Simulation summary

Formula & Space group & Functional & Result \\
\hline
Sc-Ru-Zn compound Sc5RuZn4 & P4/mmm & DFT (r2SCAN) & plasma frequency 4.32 eV; rms Fermi velocity 4.53 ×10⁵ m/s; resistivity times mean free path 13.0 ×10⁻¹⁶ Ω m²; lowest plasma frequency 4.25 eV; highest plasma frequency 4.35 eV; resistivity times mean free path along best axis 12.7 ×10⁻¹⁶ Ω m² \\
Nb-Pt-Zn compound NbPt12Zn3 & P4/mmm & DFT (r2SCAN) & elastic constant (C11) 328 GPa; elastic constant (C12) 198 GPa; elastic constant (C13) 202 GPa; elastic constant (C33) 320 GPa; elastic constant (C44) 109 GPa; elastic constant (C66) 110 GPa \\
Fe-Ir-Al compound FeIrAl2 & Fm-3m & DFT (r2SCAN) & elastic constant (C11) 293 GPa; elastic constant (C12) 133 GPa; elastic constant (C44) 132 GPa \\
TiCuSn & I4/mmm & DFT (r2SCAN) & wavelength (dip in reflectance) 460 nm; reflectance (dip in reflectance) 40 % \\
barium iridium gold nitride Ba2IrAuN & P4/mmm & r2SCAN+rVV10 & mean Bader charge (Ba) 1.29 e; mean Bader charge (Ir) -0.29 e; mean Bader charge (Au) -1.01 e; mean Bader charge (N) -1.29 e \\
Sr-Pd-In-Bi compound Sr2Pd4In3Bi & P-4m2 & DFT (r2SCAN) & quadrupole coupling size (Bi) 299 MHz; highest NQR line (Bi) 49.8 MHz \\
calcium platinum antimonide Ca8Pt2Sb & C2/m & DFT (r2SCAN) & resistivity times mean free path along worst axis 48.5 ×10⁻¹⁶ Ω m² \\
C12H12Cl4N2Pd & P-1 & r2SCAN+rVV10 & distance to the next valence band 0.04 eV \\